DFT results

- Fr$_2$RbBiH$_3$F$_3$ (No. 42): HSE06 atomic volume 24.8 A^3/atom
- Ba2Sc2P2C (I4/mmm): SevenNet-l3i5 (machine-learned potential) (remark: doubtful: it relaxed to a cell whose proportions differ from the given one's by over 8%) elastic stiffness coefficient c$_{44}$ 35.81 GPa, VRH Poisson's ratio 0.212, longitudinal acoustic velocity (polycrystalline average) 4.750 km s⁻¹, aggregate shear-wave velocity V$_S$ 2.873 km s⁻¹, Debye temperature Θ$_D$ from the average sound velocity 316.2 K
- InGa$_4$AlSb$_6$ (No. 156), -4.5% axial strain in the [11$\bar{2}$0] direction: HSE06 atomic volume 29.2 A^3/atom
- Ag2BeSiTe4 (I-4): PET-OMat-S (machine-learned potential) elastic stiffness coefficient c$_{44}$ 24.48 GPa, VRH Poisson's ratio 0.320, longitudinal acoustic velocity (polycrystalline average) 3.535 km s⁻¹, aggregate shear-wave velocity V$_S$ 1.821 km s⁻¹, Debye temperature Θ$_D$ from the average sound velocity 198.4 K
- Sc$_4$PN$_3$ (No. 221): PBEsol Debye temperature Θ$_D$ from the average sound velocity 769.2 K
- Y$_3$Ag$_4$InO$_8$ (No. 166): PBEsol (remark: doubtful) directionally averaged hole effective mass (harmonic mean) 3.238 m_e
- LaSc$_4$ (No. 139): PBEsol (remark: without LO-TO splitting) maximum zone-center phonon frequency (no LO-TO splitting) 205 1/cm
- SrRhO3 (Imma): PBEsol+DMFT maximum long-time d-shell magnetic moment in the paramagnetic phase 0.503 Bohr magnetons, maximum equal-time d-shell moment 1.405 Bohr magnetons, quasiparticle mass enhancement 1.520
- ScPd$_4$ZnGa$_2$ (No. 123): PBEsol atomic volume 14.8 A^3/atom
- Sb2Se2Te (R-3m): sX-LDA computed band gap 0.54 eV
- magnesium orthogermanate (No. 36): SCAN+rVV10 electron effective mass m* 0.35 m_e
- ilmenite-type zinc metatitanate (No. 148): AM05 computed band gap 3.04 eV [lab value: band gap = 3.1 eV]
- InGeSb (P63mc), on the lattice of InSnSb: HSE06 computed band gap 0.00 eV
- Be$_2$SSe (No. 122): LDA elastic stiffness coefficient c$_{13}$ 63.33 GPa, elastic stiffness coefficient c$_{33}$ 152.2 GPa, elastic stiffness coefficient c$_{44}$ 77.97 GPa, VRH Poisson's ratio 0.226, longitudinal acoustic velocity (polycrystalline average) 7.043 km s⁻¹, aggregate shear-wave velocity V$_S$ 4.190 km s⁻¹
- RuPt (No. 166): PET-OMat-S (machine-learned potential) enthalpy of formation -0.01 eV per atom
- wolframite-type nickel molybdate, -2.4% axial strain in the [100] direction: PET-OMat-S (machine-learned potential) (remark: not the ground state) total energy per atom referenced to zero strain 2.984 meV per atom, σ (uniaxial, tension positive) -3.636 GPa
- VFeP (P63/mmc): HSE06 lowest optical-branch frequency at the BZ center (negative for an imaginary mode) -118.5 1/cm
- Ca$_2$AuO$_2$Br (No. 166), -1.5% isotropic strain within the (0001) plane: PBEsol atomic volume 19.0 A^3/atom
- Ga$_4$B$_2$As$_3$Sb$_3$ (No. 156), +1.5% isotropic strain within the (0001) plane: PBEsol (remark: without LO-TO splitting) maximum zone-center phonon frequency (no LO-TO splitting) 623 1/cm
- CrB-type YGe, under uniaxial strain of -3.6% in the [100] direction, other dimensions fixed: PET-OMat-S (machine-learned potential) total energy per atom referenced to zero strain 13.17 meV per atom, σ (uniaxial, tension positive) -5.228 GPa
- Ba2SrMgZn2Se6 (C2/m): r2SCAN D$_{calc}$ 4.924 g cm⁻³, mean distance to the closest neighbouring atom 2.676 angstrom, unit cell dimension a 14.10 angstrom, unit-cell parameter b 4.219 angstrom, unit-cell edge length c 11.25 angstrom, angle β between the conventional lattice vectors a and c 92.85 deg
- Zn$_2$Ni$_3$In (No. 166): PET-OMat-S (machine-learned potential) bulk modulus B$_0$ 104 GPa
- Cu$_2$CdSiSTe$_2$Se (No. 8): PBEsol atomic volume 23.6 A^3/atom
- Ag4Al3 (Immm), -2% biaxial strain in the (001) plane: PET-MAD-S 1.6 (machine-learned potential) lowest optical-branch frequency at the BZ center (negative for an imaginary mode) 52.23 1/cm
- Ca4BiTe2Cl (I4/mmm): r2SCAN enthalpy of formation -1.78 eV per atom
- SrTiSb (No. 139), +0.5% isotropic strain within the (110) plane: PBEsol+DMFT maximum long-time d-shell magnetic moment in the paramagnetic phase 0.912 Bohr magnetons, maximum equal-time d-shell moment 1.867 Bohr magnetons, quasiparticle mass enhancement 1.889
- BaSb$_2$B$_2$O$_7$ (No. 155): PET-OMAD-S (machine-learned potential) Hill shear modulus 17.71 GPa, isotropic Young's modulus in the Voigt–Reuss–Hill (VRH) scheme 49.46 GPa, elastic stiffness coefficient c$_{11}$ 145.1 GPa, elastic stiffness coefficient c$_{12}$ 87.68 GPa, elastic stiffness coefficient c$_{13}$ 45.72 GPa, elastic stiffness coefficient c$_{33}$ 99.91 GPa
- titanium nitride bromide (No. 166), -1% axial strain in the [11$\bar{2}$0] direction: rVV10 lowest optical-branch frequency at the BZ center (negative for an imaginary mode) 77.48 1/cm
- Au$_2$HgSiS$_2$Se$_2$ (No. 42): PBEsol (remark: without LO-TO splitting) maximum zone-center phonon frequency (no LO-TO splitting) 452 1/cm
- NbRu4Mo (P-6m2): r2SCAN polarization-averaged intraband plasma energy 4.429 eV, Drude ħω_p (ab-plane component) 3.797 eV, unscreened plasma frequency along c 5.479 eV, (ρλ)_avg over directions 14.62 10⁻¹⁶ Ω m², resistivity–mean free path product in the basal plane 18.23 10⁻¹⁶ Ω m², ρλ along the c-axis 10.48 10⁻¹⁶ Ω m²
- CdZn2SeTe2 (P2): HSE06 lowest optical-branch frequency at the BZ center (negative for an imaginary mode) 31.20 1/cm
- Rh$_2$CuAl$_3$ (No. 123): LDA computed band gap 0.00 eV